First-principles data

formula  space group  case  observed  method  remark  result
Hf2N2Se  P-3m1  -  -  r2SCAN  -  formation energy per atom -1.96 eV per atom
ordered SnTe0.25S0.75  #221  -  -  PET-OMat-S (machine-learned potential)  -  formation energy per atom -0.32 eV per atom
BaCd2P2  P-3m1  (10-11) surface, 6.9 Å film  -  PBE0@PBE  -  conduction band minimum below the vacuum level 1.97 eV
Ca2BiNbO6  Amm2  Ta substituting for Nb, 1 in 4  -  r2SCAN  -  a 7.421 Å; lattice constant b 5.959 Å; length of lattice vector c 9.507 Å; average bond length at the dopant site (4 nearest neighbors) 1.848 Å; volumetric strain based on volume per atom 0.042 %
GaAlP2  P3m1  (11-20) surface, 7.6 Å film  -  PBEsol  -  conduction band minimum below the vacuum level 3.96 eV
GaSc2N3  #36  (100) slab, 16.1-Å-thick slab  -  PBE  doubtful: it includes the strain energy of another functional's geometry  surface energy 1.45 J/m^2
NiPdTe4  #12  (010) slab, 8.0-Å-thick slab  -  PBE  -  WF 4.69 eV
ordered InSe0.5S0.5  #160  free-standing 2D crystal, 2 layers thick  -  PBE+D3(BJ)  -  theoretical minimum direct energy gap 1.219 eV
rock-salt SrO  Fm-3m  P substituting for O, 1 in 16  -  LDA  -  a 5.131 Å; average bond length at the dopant site (6 nearest neighbors) 2.749 Å; volumetric strain based on volume per atom 4.325 %
WTaTe4  #187  neutral tellurium vacancy (V_Te) (next to 3 W), 24-atom simulation cell  -  rev-vdW-DF2  -  electronic density of states near the Fermi level (within about 0.4 eV) 0.520 states/eV per atom
WTa  #65  iron-on-tungsten substitution (Fe_W), dopant: Fe, 25%  -  r2SCAN  -  electronic density of states near the Fermi level (within about 0.4 eV) 0.748 states/eV per atom; spin polarization near the Fermi level 7.17 %; total magnetization of the cell 1.397 Bohr magnetons; maximum atom-resolved spin moment 2.337 Bohr magnetons
Ir3Pa  #123  with +2.4% equibiaxial strain applied parallel to (001)  -  r2SCAN  -  electronic density of states near the Fermi level (within about 0.4 eV) 0.515 states/eV per atom
Si4GeC3  #215  neutral antisite silicon on the carbon sublattice (Si_C), 64-atom simulation cell  -  r2SCAN  -  electronic density of states near the Fermi level (within about 0.4 eV) 0.087 states/eV per atom
zinc-blende AlN  -  -  band gap = 5.34 eV (zincblende)  HSEsol  -  theoretical VBM–CBM gap 4.48 eV
In2Al2P3As  Pm  -  -  PBEsol  -  a 7.000 Å; lattice constant b 4.044 Å; length of lattice vector c 7.019 Å
PbSiGe2  #31  (100) slab, 8.4-Å-thick slab  -  PET-OMAD-S (machine-learned potential)  -  surface energy 0.81 J/m^2
Ti2Hf  #12  -  -  PET-OMat-S (machine-learned potential)  -  volume per atom 19.1 A^3/atom
In4NP2As  R3m  -  -  PBEsol  -  formation energy per atom -0.02 eV per atom
SnSb2Te4  R-3m  -  formation enthalpy = -0.2079 eV/atom (298 K, EMF)  LDA  doubtful: it includes the strain energy of another functional's geometry  formation energy per atom -0.12 eV per atom
ZrHfN2  P4/mmm  -  -  PBEsol  -  electronic density of states near the Fermi level (within about 0.4 eV) 0.308 states/eV per atom
ScYSi2O7  #5  antimony-on-silicon substitution (Sb_Si), on 1 of 6 sublattice sites  -  PBE0  doubtful  theoretical widest gap in the density of states around E_F 2.733 eV
2H-WSe2  #194  chlorine-on-selenium substitution (Cl_Se), on 1 of 16 sublattice sites  -  PBE+D3(BJ)  doubtful: the cell may not be fully relaxed  length of lattice vector c 12.76 Å; average bond length at the dopant site (3 nearest neighbors) 2.497 Å; volumetric strain based on volume per atom -1.156 %
BiSb5Te6  #156  germanium-on-antimony substitution (Ge_Sb) (site 5 of 5), dopant: Ge, 6.67%  -  revPBE+D3(BJ)  doubtful  total magnetization of the cell 0.170 Bohr magnetons; maximum atom-resolved spin moment 0.018 Bohr magnetons
IrRu  -  (0001)-oriented film, t_film ≈ 9 Å, surface ∥ parent {0001}_hex, Rh replacing the outermost Ir  -  PBEsol  -  mean nearest-neighbour (NN) spacing 2.601 Å; thickness between the outermost atoms 6.252 Å; substituent–host nearest-neighbor distance in the film 2.616 Å
zinc-blende Si0.5Ge0.5  #216  (110) slab, H-passivated thin film, t = 5.9 Å  -  HSE06@PBE  -  ionisation energy 5.05 eV
Ta3Nb3C2N4  Pm  -  -  PBE  -  formation energy per atom -0.89 eV per atom
ZnN2H4Se  #4  indium-on-zinc substitution (In_Zn), on 1 of 4 sublattice sites  -  r2SCAN  -  substitution energy E_sub 1.65 eV
HfO2  #137  (100) slab, 3.6-Å-thick slab  -  PBEsol  -  surface energy 1.03 J/m^2
ordered Hf0.5Ti0.5C  #166  -  -  r2SCAN  -  a 3.181 Å; length of lattice vector c 15.52 Å
CdAs  Pbca  (010) surface, 7.8 Å film  -  LDA  -  theoretical VBM–CBM gap 0.68 eV
CdZn4Se5  R3m  (11-20) surface, 4.0 Å film  -  SCAN  -  ionisation energy 6.02 eV
Li3Ag  Fm-3m  -  -  PBEsol  -  volume per atom 16.4 A^3/atom